When an S atom (in CH3O3S; bonded to 3 O and C; accepting 2 H bonds from O) of the adsorbed product of the step OH* + MeSO3H → O3SMe* + H2O on hydroxyl-terminated α-Al2O3(0001) at a bridging OH coverage of 15.3 nm⁻² (coverage 0.73 per nm²) is calculated with PBEsol ΔSCF on r2SCAN+rVV10 geometries (remark: not checked against measurements; the product may have lower forms), the core-level S 2p3/2 binding-energy shift (relative to S bonded to 3 O and C in gaseous MeSO3H) is -2.14 eV.